formula, symmetry, case, method, isotropic hyperfine parameter a for ¹⁷O [MHz], ¹⁷O anisotropic HFCC A_aniso (A∥ = A_iso + 2A_aniso) [MHz], ¹⁷O quadrupole coupling constant [MHz], N↑ − N↓ in the atom's Voronoi cell [electrons]
alpha-Al2O3, No. 167, "(Vac(O) + Zn(Al)) complex, charge +2, spin 1/2, about C1 symmetry, nucleus: O with 4 Al at 1.86 to 1.98 Å, 5.9 Å from the atom with the most spin", DD-PBE0 on HSE06 geometries, -4.35, -4.27, 2.29, 0.024
monoclinic HfO2, -, "Se(O), charge -1, spin 1/2, on the O site with 3 Hf at a mean 2.08 Å, about C1 symmetry, nucleus: O with 3 Hf at 2.03 to 2.18 Å, 2.18 Å from the atom with the most spin", PBEsol on HSE06 geometries, -1.98, -1.77, 1.39, 0.045
monoclinic ZrO2, -, "(Y(Zr) + Nb(Zr)) complex, charge -1, spin 1/2, about C1 symmetry, nucleus: O with 1 Nb at 2.02 Å and 2 Zr at 2.09 to 2.14 Å, 2.02 Å from the atom with the most spin", DD-PBE0 on HSE06 geometries, 3.54, -3.52, -1.53, 0.029